Calculated properties

- SrBiS2F (#129), electron carriers: r2SCAN + spin-orbit coupling (remark: The undoped crystal's own electrons and holes change the coefficient by 10 μV/K or more up to 10¹⁸ per cm³ at 600 K and up to 10¹⁹ at 900 K, and the second set's often at heavier doping and lower temperature too. Those values hang on the gap, and on giving electrons and holes the same relaxation time. r2SCAN usually makes a gap too narrow. HSE06 gives these bands a gap of 0.70 eV) Seebeck coefficient (1e+18 cm⁻³ doping, 900 K) -148 uV/K, Seebeck coefficient (1e+19 cm⁻³ doping, 900 K) -277 uV/K, Seebeck coefficient (1e+20 cm⁻³ doping, 900 K) -182 uV/K, Seebeck coefficient (1e+21 cm⁻³ doping, 900 K) -61 uV/K
- WMo2Se2S4 (#156): r2SCAN and r2SCAN+rVV10 (remark: signs depend on the cell's orientation) linear electrooptic coefficient r22 (ionic term) 0.01 pm/V, linear electrooptic coefficient r33 (ionic term) 0.01 pm/V, linear electrooptic coefficient r51 (ionic term) 0.00 pm/V, linear electrooptic coefficient r13 (ionic term) 0.00 pm/V